Computed values

crystal & symmetry & case & functional & remark & total energy with respect to the C2/m configuration with 100% unlike-atom pairs [meV per atom] \\
\hline
AgAuK$_4$P$_2$ & C2/m & 33% unlike-species pairs, C2/m ordering & r2SCANh & doubtful: it includes the strain energy of another functional's geometry & -5.374 \\